Simulation summary

r2SCAN meta-GGA gives Ti2Cu [I4/mmm] a bulk modulus of 134 GPa. r²SCAN+U predicts that rhombohedral Li4Mn3O8 [R-3m] has a bulk modulus of 118 GPa. GGA-PBEsol predicts that triclinic VSb3O7 [P-1] has a bulk modulus of 28 GPa. r2SCAN meta-GGA gives rhombohedral Al3O3(PO4) [R3m] a bulk modulus of 188 GPa. r2SCAN meta-GGA predicts that orthorhombic Hf2ZrSb [Cmcm] has a bulk modulus of 113 GPa. r²SCAN+U predicts that triclinic Li3Cu2W4O16 [P1] has a bulk modulus of 86 GPa. r²SCAN+rVV10 gives Ho3As2S [Immm] a bulk modulus of 93 GPa. r2SCAN meta-GGA predicts that orthorhombic Sc5Cu2In4 [Pbam] has a bulk modulus of 81 GPa.